First-principles data

Ca₂MgVO₄ in Cmmm by HISS (remark: not the ground state) → volume 11.8 Å³ per atom
Ti2Ni3Al in P4/mmm by HISS → volume 12.7 Å³ per atom
Ni2WCu in P4/mmm by r²SCAN → volume 12.1 Å³ per atom
CaCdO2 in P3121 by HSE → volume 16.2 Å³ per atom
TaNb₅ in Cmmm by HISS → volume 17.9 Å³ per atom
K₂MoOF₅ in I4mm by r2SCAN+D3(BJ)-ATM → volume 15.9 Å³ per atom
CoCu₂SiSe₄ in I4̄2m by HISS (remark: not the ground state) → volume 21.2 Å³ per atom
Pt₂Rh in P3̄m1 by HSE → volume 14.6 Å³ per atom